DFT results

Within DFT-HSE06, a near-interface Si dangling bond (three N neighbours) with an extra S, SiO2 on Si3N4 (z = 6.8 Å into amorphous Si3N4, with z = 0 at interface 1) (remark: one site in one model; one charge is only metastable; the glass itself may hold the carrier; a lower structure may be missing; the passivant also bonds to other atoms; its rebonding leaves an atom further out short of a bond; this method missed its lab check) is found to have a (+2/+1) charge transition level above the VBM of amorphous Si3N4 of -0.25 eV.